Calculated properties

## Sn₃Au₆Ca₂ in P6̄2m, No. 189
DFT (r2SCAN) results
partial DOS of Ca 3d states at EF per eV and Ca atom: 0.30
partial DOS of Au 5d states at EF per eV and Au atom: 0.093
partial DOS of Sn 5s states at EF per eV and Sn atom: 0.051
partial DOS of Sn 5p states at EF per eV and Sn atom: 0.49

## Cu₂ScCaSi₂ in P3̄m1, No. 164
DFT (r2SCAN) results
partial DOS of Ca 3d states at EF per eV and Ca atom: 0.39
partial DOS of Sc 3d states at EF per eV and Sc atom: 0.46
partial DOS of Cu 3d states at EF per eV and Cu atom: 0.19
partial DOS of Si 3p states at EF per eV and Si atom: 0.63